| formula | system | functional | remark | association energy ((Sn_Hf–Cu_i)[3-] from Sn_Hf[2-] + Cu_i[-], positive if bound) [eV] |
|---|---|---|---|---|
| monoclinic HfO2 | Sn_Hf-Cu_i associate | DFT-HSE06 | some electrons of Sn_Hf–Cu_i(-3) may be the host's own; the host may rearrange around Sn_Hf–Cu_i(-3) | 0.19 |